Calculated properties

When oxygen vacancy (V_O) close to the interface between amorphous La₂O₃ and amorphous SiO₂ (a-La₂O₃ side, 6.1 Å from interface 1, site with 4 La nearest neighbors) is calculated with HSE06 hybrid DFT (remark: one site in one model; this method missed its lab check), the isotropic hyperfine coupling constant A_iso of the 139La nucleus with the most spin density, charge state +1 is 368.2 MHz.